First-principles data

PET-OMat-S (machine-learned potential) gives a neutral missing K atom in K₂Li₃I₅ (potassium lithium iodide) (C2/m, #12) (30-atom cell, from the pure elements) a formation energy E_f of 2.91 eV.

MACE-MPA-0 (machine-learned potential) gives a neutral H interstitial defect in YCd₂BiO₆ (yttrium cadmium bismuth oxide) (R3, #146) (30-atom cell, from the pure elements) a formation energy E_f of -1.25 eV.

r2SCAN gives a neutral missing Si atom (site 6 of 7) in SnSi₇C₂ (Cm, #8) (30-atom cell, from the pure elements) a formation energy E_f of 2.76 eV.

PET-OMat-S (machine-learned potential) predicts that a neutral missing Si atom (site 3 of 3) in Ti₄Si₃Ge (P2/m, #10) (32-atom cell, from the pure elements) has a formation energy E_f of 2.05 eV.

SevenNet-0 (machine-learned potential) gives a neutral Ga vacancy in Zr3GaO (Cmcm) (30-atom cell, from the pure elements) a formation energy E_f of 2.41 eV.

r2SCAN gives a neutral missing Ti atom in TiWCo₃Al₃ intermetallic (P4̄m2, #115) (32-atom cell, from the pure elements) a formation energy E_f of 2.61 eV.

HSE06 gives a neutral missing Sc atom (site 2 of 5) in Y₂Sc₅InN₈ (yttrium scandium indium nitride) (R3m, #160) (48-atom cell, from the pure elements) (remark: doubtful: it includes the strain energy of another functional's geometry) a formation energy E_f of 11.19 eV.

HSE06 predicts that a neutral Ga antisite on the Y site in Y₂IrNi₃Ga₄ intermetallic (P4̄m2, #115) (30-atom cell, from the pure elements) (remark: doubtful: it includes the strain energy of another functional's geometry) has a formation energy E_f of 2.87 eV.

r2SCAN gives a neutral O self-interstitial in MgNb₂O₆ (magnesium niobium oxide) (P2₁/c, #14) (36-atom cell, from the pure elements) a formation energy E_f of 1.69 eV.

PET-OMat-S (machine-learned potential) predicts that a neutral Sc self-interstitial in Sc₇NiI₁₂ (scandium nickel iodide) (R3̄, #148) (40-atom cell, from the pure elements) has a formation energy E_f of 1.11 eV.

mBEEF predicts that a neutral C antisite on the Si site (4-fold site) in Si₈C₇Ge (F4̄3m, #216) (64-atom cell, from the pure elements) (remark: doubtful: it includes the strain energy of another functional's geometry) has a formation energy E_f of 5.37 eV.

r2SCAN gives a neutral Cr vacancy in Mn2Cr3FeO8 (R-3m) (28-atom cell, from the pure elements) a formation energy E_f of 6.41 eV.

HSE06 gives a neutral missing Nb atom (8-fold site) in Nb₆WRh intermetallic (I4/mmm, #139) (32-atom cell, from the pure elements) (remark: doubtful: it includes the strain energy of another functional's geometry) a formation energy E_f of 3.69 eV.

WC predicts that a neutral Au vacancy in Ni2AuGa (P4/mmm) (32-atom cell, from the pure elements) (remark: doubtful: it includes the strain energy of another functional's geometry) has a formation energy E_f of 1.75 eV.

HSE06+D3(BJ) gives a neutral missing Zr atom (site 3 of 3) in Zr₅P₂S₄ (R3̄m, #166) (33-atom cell, from the pure elements) (remark: doubtful: it includes the strain energy of another functional's geometry) a formation energy E_f of 6.46 eV.

PBEsol predicts that a neutral Ge self-interstitial in MgVGe (magnesium vanadium germanide) (P4/nmm, #129) (24-atom cell, from the pure elements) has a formation energy E_f of 2.51 eV.

SG4 gives a neutral Ca antisite on the Zn site (7-fold site) in Ca₂Zn₆Si₃ (calcium zinc silicide) (P31m, #157) (33-atom cell, from the pure elements) (remark: doubtful: it includes the strain energy of another functional's geometry) a formation energy E_f of 0.75 eV.

PBEsol predicts that a neutral Rh antisite on the Ga site in La₃Rh₄Ga₂ intermetallic (C2/m, #12) (27-atom cell, from the pure elements) has a formation energy E_f of 1.05 eV.

WC predicts that a neutral missing Rh atom in Ti2Ni-type RhHf₂ (24-atom cell, Rh-rich) (remark: doubtful: it includes the strain energy of another functional's geometry) has a formation energy E_f of 3.35 eV.

r2SCAN gives a neutral Ni antisite on the Y site in YNiO₃ (yttrium nickel oxide) (R3̄c, #167) (40-atom cell, from the pure elements) (remark: doubtful: the cell's symmetry or starting geometry may have kept it from a lower structure) a formation energy E_f of 9.29 eV.

LDA predicts that a neutral missing S atom in Cs₂Ni₃S₄ (cesium nickel sulfide) (Fmmm, #69) (36-atom cell, from the pure elements) (remark: doubtful: it includes the strain energy of another functional's geometry) has a formation energy E_f of 2.89 eV.

vdW-DF2 predicts that a neutral Ni antisite on the Sn site (6-fold site) in CuNi₃Sn₂Sb (copper nickel tin antimonide) (Cm, #8) (35-atom cell, from the pure elements) (remark: doubtful: it includes the strain energy of another functional's geometry) has a formation energy E_f of -0.08 eV.

PET-MAD-S 1.6 (machine-learned potential) predicts that a neutral Ga antisite on the Sn site in Ga₆AlSn intermetallic (P4/mmm, #123) (32-atom cell, from the pure elements) (remark: doubtful: it relaxed to a cell whose proportions differ from the given one's by over 8%) has a formation energy E_f of -0.28 eV.

PET-OMat-S (machine-learned potential) predicts that a neutral Al antisite on the Zr site (site 1 of 3) in Zr₃CrAl₂C₂ (zirconium chromium aluminum carbide) (P3m1, #156) (32-atom cell, from the pure elements) has a formation energy E_f of 1.77 eV.